optB88-vdW predicts that Ir substituting for Co (IrCo) in NbCoAl5 (space group #123) (on 1 of 4 sublattice sites) (remark: doubtful: it includes the strain energy of another functional's geometry) has a substitution energy of -0.74 eV.
DFT (r2SCAN) gives Ru substituting for V in VRh (space group P4/mmm) (1 in 16) an a-axis lattice constant of 2.712 angstrom, a lattice parameter c of 3.653 angstrom, an average distance from the dopant site to its 12 nearest neighbors of 2.646 angstrom and an atomic volume change ΔΩ/Ω_0 of 0.231 %.
SevenNet-l3i5 (machine-learned potential) gives the (110) facet of L21 TiCo2Sn (4.2 Å thin film) a surface energy per unit area of 1.22 J/m2.
DFT (r2SCAN) gives the (100) surface of SrNiSiN (space group P4/nmm) (3.7 Å film) a nearest-neighbor distance averaged over all atoms of 2.005 angstrom, a film thickness (nucleus to nucleus) of 1.952 angstrom and a shortest interatomic distance of 1.663 angstrom.
DFT (PBEsol) gives a neutral Ta vacancy defect (VTa) in TiTa2AlC2 (space group #194) (48 atoms/cell) a density of states N(E) averaged over approximately E_F ± 0.4 eV of 0.312 states/eV per atom.
r2SCAN+rVV10 predicts that a sheet of MgSnGe2O6 (space group R3) (2 layers) (remark: doubtful) has an IP of 6.21 eV.
hybrid DFT (HSE06) predicts that Y substituting for Sc in Sc3Pt3CuGe2 (space group P31m) (1 in 9) has a density of states N(E) averaged over approximately E_F ± 0.4 eV of 0.368 states/eV per atom.
DFT (r2SCAN) predicts that the (100) facet of CoCu5Al (space group #107) (5.2 Å thin film) (remark: doubtful: the cells may differ in a second way, such as a distortion that only some of them made, so their differences needn't come from the stated change) has an E_vac − E_F of 4.63 eV.
SG4 gives LiAgHgSnS3Te (space group P1) a m_e* of 0.11 m_e.
DFT (r2SCAN) predicts that Cl substituting for Se (ClSe) in Mg2CuGaSe4 (space group #121) (on 1 of 20 sublattice sites) has a substitution energy of 0.43 eV.
r2SCAN+D3(BJ) gives a sheet of titanium monofluoride (space group #166) (2 layers thick) an E_vac − E_F of 4.09 eV.
vdW-DF3-opt1 gives Ge2N2O (space group #36) a computed widest DOS gap near the Fermi level E_F of 2.763 eV and a computed highest occupied to lowest unoccupied eigenvalue gap of 2.763 eV.